{"formula": "elementary step SiCl2N(C(CH3)(NCH3))(CH3)* → SiCl2* + Me-amd* over Si-terminated RhSi(011) (structure type MnP, b < a < c setting)", "case": "Me-amd: N,N'-dimethylacetamidinate", "xc": "r2SCAN+rVV10//rev-vdW-DF2", "remark": "the same calculation in rev-vdW-DF2 missed its lab check", "forward activation barrier from the adsorbed reactant [eV]": 0.67}
{"formula": "adsorbed [Ru(acac)2] on the (10-11) surface of ruthenium", "case": "acac: acetylacetonate", "xc": "rev-vdW-DF2", "shortest bond between an Ru atom of the adsorbate and an Ru atom of the surface [angstrom]": 2.56, "shortest interfacial C–Ru bond, adsorbate C to surface Ru [angstrom]": 2.15, "shortest interfacial O–Ru bond, adsorbate O to surface Ru [angstrom]": 2.05, "longest C-C bond length in the adsorbate [angstrom]": 1.52, "d_max(Ru-O) within the adsorbate [angstrom]": 2.28, "d_max(C-O) within the adsorbate [angstrom]": 1.44}
{"formula": "hydroxylated (-111) surface of monoclinic ZrO2 with 4.5 bridging OH groups per nm²", "case": "surface Zr atom (bonded to 6 O, and to O of the adsorbate; 1.6 Å below the adsorbate-free surface's top heavy atom) beside reacted MeSO3H (split into CH3O3S (on Zr) and H (on O)), adsorbed at an areal density of 0.75/nm²", "xc": "PBEsol ΔSCF on r2SCAN+rVV10 geometries", "remark": "its lab check passed, but had no case like this; its calibration, in a metal, may not carry over; other products may be lower; less sure for a transition metal in a compound", "Zr 3d5/2 XPS binding energy referred to the vacuum level of the surface before adsorption and calibrated to a single measured peak [eV]": 185.58}
{"formula": "Al at the coincidence interface of Cu(111) with Ta-terminated WC-type TaN(0001)", "case": "one solute atom per 0.66 nm², matched at 4:3 surface cells, rotated by 30°, TaN strained by -0.6% and -0.6%", "xc": "DFT (r2SCAN)", "remark": "not checked against measurements; an idealized interface, with no sites tried inside the TaN", "E_seg,min (from a bulk Cu substitutional site, negative if bound) [eV]": -0.18}
{"formula": "clean cobalt (0001) surface", "case": "reaction SiMe3(NMe2) → C5H14NSi* + H* (by C-H scission; SiMe3(NMe2) = (dimethylamino)trimethylsilane), lateral cell area: 0.84 nm²", "xc": "r2SCAN+rVV10", "remark": "this method missed its lab check on barriers", "Ea from the adsorbed state [eV]": 0.69, "apparent activation energy relative to the separated reactants [eV]": -0.39}
{"formula": "clean C54-TiSi2(001) surface", "case": "reaction MoCp2H2 → MoH2(C5H5)* + C5H5* (MoCp2H2 = bis(cyclopentadienyl)dihydridomolybdenum), lateral cell area: 1.57 nm²", "xc": "rev-vdW-DF2//r2SCAN+rVV10", "remark": "not checked against measurements; other bonds change too; the slab has a lower form", "final-state energy with products adsorbed, relative to reactants at infinite separation [eV]": -3.60}
{"formula": "tetragonal Al3Ti", "sg": "I4/mmm", "case": "unsupported (112) film with a thickness of 0.23 nm, made, D022 structure, 1 atomic layer", "xc": "DFT (r2SCAN)", "remark": "not checked against measurements; magnetic here, unlike the bulk, perhaps spuriously", "E − E_bulk per atom at 0 K [eV/atom]": 1.337, "excess energy per unit nominal surface area at 0 K [J/m2]": 1.57}
{"formula": "clean (2 × 1) Si(001) surface", "case": "band of the Si-Si stretch of Si bonded to two Cl and two Si (mixed with the symmetric Si-Cl stretch of Cl bonded to Si; the higher in wavenumber of 2 such; one mode per cell) at the reacting site after the step SiCl2(g) → SiCl2* (at the two atoms of one dimer (bare Si and bare Si)), lateral cell size 2.4 nm²", "xc": "rev-vdW-DF2", "remark": "the product may have lower forms", "harm. freq. [cm-1]": 564}
{"formula": "the gas-phase ion-pair formation e⁻ + Ge(NMe2)4 → Ge(NMe2)3⁺ + NMe2⁻ + e⁻", "xc": "B2GP-PLYP-D3(BJ)//ωB97X-D3(BJ)", "remark": "not checked against measurements", "reaction threshold energy from thermochemistry at 0 K [eV]": 8.21}
{"formula": "oxygen vacancy near the a-Al2O3/a-In3GaZn2O8 interface", "case": "1.3 Å into the amorphous Al2O3 from interface 1, total charge +2, reaction: H in the O vacancy + H on a nearby anion → the vacancy + H2", "xc": "r2SCAN + transition-state theory with a kT/h prefactor", "remark": "one path at one site in one model; an end point may not be fully relaxed; may include a change elsewhere in the stack; not checked against measurements", "log10 k_−1 (k_−1 in s⁻¹, reverse step, ZPE-corrected) at 125 °C": 8.3, "log10 k_−1 (k_−1 in s⁻¹, reverse step, ZPE-corrected) at 400 °C": 10.4}
{"formula": "an N dangling bond (backed by two Si) with added H near the interface of Si3N4 on Si(001)", "case": "4.4 Å into the amorphous Si3N4 from interface 1", "xc": "HISS", "remark": "one site in one model; shallow levels aren't counted; a lower structure may be missing", "charge state of lowest formation energy over the whole Si band gap [e]": 0.00}
{"formula": "an O vacancy near the interface of amorphous La2O3 on amorphous SiO2", "case": "6.1 Å into the amorphous La2O3 from interface 1, total charge +1, reaction: H in the O vacancy → the vacancy + H on a nearby anion", "xc": "DFT (r2SCAN)", "remark": "one path at one site in one model; a lower spin state wasn't relaxed; only H's modes are counted; not checked against measurements", "zero-point vibrational energy (ZPVE) correction to the forward barrier height, with H [eV]": -0.018, "ZPE correction to the forward barrier (D) [eV]": -0.013, "change in reverse barrier height due to zero-point energy, H case [eV]": -0.175, "zero-point energy correction to the reverse barrier for deuterium [eV]": -0.124, "ZPE correction to the reaction energy (H) [eV]": 0.157, "zero-point energy contribution to ΔE of reaction, with deuterium [eV]": 0.111}
{"formula": "elementary step O2* → 2O* on Rh(111) in the presence of 2.0 CH2CHCH2* per nm²", "case": "simulation cell of 1.01 nm² in the surface plane", "xc": "RPBE//rev-vdW-DF2", "remark": "the clean surface's value is doubtful", "difference in gas-referenced transition-state energy between the covered and clean surfaces (covered − clean) [eV]": -0.05}
{"formula": "gaseous BBr3(OMe2)", "case": "name: tribromo(dimethyl ether)boron", "xc": "ωB97M-V//ωB97X-D3(BJ)", "remark": "not checked against measurements", "vertical ionization energy [eV]": 9.50, "IE_ad [eV]": 9.02, "adiabatic EA (anion relaxes to weakly associated fragments) [eV]": 1.98, "anion VDE (anion is a weakly bound complex of fragments) [eV]": 5.21}
{"formula": "the reaction Si(CH3)(OC(CH3)(CHC(CH3)(O)))* → SiOC(CH3)(CHC(CH3)(O))* + CH3* on Mo(110)", "xc": "rev-vdW-DF2", "remark": "not checked against measurements", "reaction energy for separately adsorbed reactants and products [eV]": 0.22}
{"formula": "β-Si3N4(0001) with 6.0 NH2 and 6.0 NH per nm², after adsorbing 5.3 HCl per nm²", "case": "1.50 nm² cell", "xc": "r2SCAN+rVV10", "remark": "from a provisional projection", "pre-modification mean ICOHP of the back bonds to N that survive, at surface Si that becomes bonded to 1 added Cl [eV]": -8.21, "mean ICOHP of remaining silicon–nitrogen back bonds after the modification at surface Si attached to 1 added Cl [eV]": -8.28}